DFT results

## ZnInGaO4 in R3m, Fe atom occupying a Ga lattice site, ordered structure, neutral defect, 5 unpaired electrons, defect concentration 1 × 10²⁰ cm⁻³, directionally averaged
r2SCAN + T-matrix and Boltzmann transport results
remark: this method missed its lab check; leaves out scattering by the defect's spin or reorientation; the real, disordered material conducts heat much less well; probably a little high, from the phonon mesh
lattice thermal conductivity reduction at room temperature: 0.69 %
added lattice thermal resistivity Δ(1/κL) at room temperature: 0.28 m K/kW

## amorphous In-Ga-Zn oxide (In:Ga:Zn = 1:2:1), In atom (bonded to 6 O at 2.07 to 2.47 Å), defect-free, quenched sample 3
r²SCAN results
remark: such values missed their lab check, which had only other elements; a learned potential made the glass; the sign means little, as η is near 1
quadrupole coupling constant C_Q of ¹¹⁵In: 232 MHz
η (EFG): 0.95

## clean Mo(110) surface, reaction [C4H9S]* + MoCl5 → Cl* + [C4H9S]MoCl4* at a full inhibitor layer of butanethiol (bound by BuSH → C4H9S* + ½ H2; 5.9 per nm²), less one molecule per cell,, lateral cell area 1.54 nm², under 10 Pa of gas
transition-state theory on optB88-vdW//r2SCAN+rVV10 results
remark: not checked against measurements; from a constrained structure, not a true saddle; the adsorbed precursor is ionized, so this holds only at about one per cell; the top may be a constrained point on the way into the layer; with estimated vibrations
activation energy of the reaction from the adsorbed state, from the local Arrhenius slope at 400 °C: 0.59 eV
log10 of the surface reaction rate constant relative to the adsorbed state, k in s⁻¹, T = 400 °C: 7.8

## amorphous phase of In-Ga-Zn-O with 1:1:4 cation stoichiometry, O atom (bonded to 3 In and 1 Zn; 2.98 Å from the defect) at an O vacancy holding one H (charge +1; as H on metal; the missing O was bonded to 4 Zn; nearest metals Zn at 2.0 Å, Zn at 2.0 Å, Zn at 2.0 Å, Zn at 3.0 Å and Zn at 3.4 Å)
r²SCAN results
remark: such values missed their lab check; a learned potential made the glass
oxygen-17 quadrupolar coupling C_Q: 2.69 MHz
η (EFG): 0.54

## 2H-WS2 in P63/mmc, N atom occupying a S lattice site, 2H polytype, at the measured lattice, charge -1, atom: W with 1 N at 2.03 Å and 5 S at 2.41 to 2.42 Å, 2.0 Å from the defect
HSE06 ΔSCF on r2SCAN geometries results
remark: such values missed their lab check, which had only other elements
EB(W 4f) − EB(W 4f, perfect crystal): -0.43 eV

## one Pd atom on free-standing monolayer 1T-SnS2 with one S vacancy in the upper face
r2SCAN+rVV10 results
remark: this method missed its lab check
E_ads at the most favorable site, referenced to the isolated atom, positive for binding: 4.73 eV
transition-state energy relative to the isolated atom, for passage through the sheet: -3.20 eV
energy change on moving one Pd atom from the bulk to its most stable site: -0.29 eV
transition-state energy for passing through the sheet, relative to bulk Pd: 1.24 eV
energy of the most strongly bound site measured from the adatom state on the pristine sheet: -1.14 eV
saddle-point energy for permeation through the sheet, relative to an adatom on the pristine sheet: 0.39 eV

## P4mm BaTiO3(001) ferroelectric capacitor with SrO-terminated SrRuO3(001) top and bottom electrodes in short circuit, 17 cation planes thick, ending in TiO2, cubic perovskite SrRuO3 strained to fit the film, abrupt single-domain model, with Zr in place of all the outermost cations at its top interface, polarized toward the top interface
RPBE on r2SCAN+rVV10 geometries results
remark: the same calculation in HSE06 missed its lab check
Φn (P pointing away from the interface): 0.99 eV
electron barrier Φe at the interface with positive bound polarization charge: 0.45 eV
Φp (P pointing away from the interface): 0.90 eV
hole barrier height for polarization directed toward the interface: 1.45 eV

## gaseous Te(SiH3), name: (silyl)tellurium
ωB97M-V without VV10//ωB97X-D3(BJ) results
remark: not checked against measurements
static isotropic electronic polarizability α_iso: 10.5 Å^3

## MoN in Pnma, vacancy-assisted Cu migration, replacing molybdenum, paired with a molybdenum vacancy, axes b < c < a, rich limits from the pure elements or spontaneous vacancy formation, competing compounds not considered
optB86b-vdW on r2SCAN geometries results
remark: the same calculation in r2SCAN missed its lab check; the perfect host can distort, which makes this less sure; a structure wasn't relaxed in its final electronic state; diffusion in real samples may be far faster
activation energy for diffusion including vacancy formation in the molybdenum-rich limit: 3.56 eV
activation energy for diffusion including vacancy formation in the nitrogen-rich limit: 2.48 eV

## O vacancy near the amorphous Al2O3/amorphous InGaZnO4 interface, within a-Al2O3, 3.1 Å beyond interface 2, first shell of 3 Al
HISS results
remark: one site in one model; one charge is only metastable; the same calculation in HSE06 missed its lab check
Et − Ev (+1/0), a-InGaZnO4: 4.26 eV

## gas-phase reaction Hf(N(CH3)2)3Cp + HOSiH2OSiH2OH → Hf(OSiH2OSiH2OH)(N(CH3)2)2Cp + HN(CH3)2, second reactant: a molecular model of a pair of neighbouring silanols; surface modeled: silica
PBE0-D3(BJ)//ωB97X-D3(BJ) results
remark: not checked against measurements; a proton relay through the neighboring OH wasn't searched, and can be far lower
singlet TS enthalpy relative to isolated reactants (T = 298 K): -56.8 kJ mol⁻¹

## gaseous TiCl(NH2)⁺, doublet, cation of: amidochlorotitanium
ωB97X-D3(BJ) results
interatomic distance d(Ti-Cl): 2.151 Å
interatomic distance d(Ti-N): 1.825 Å
angle Cl-Ti-N: 121 °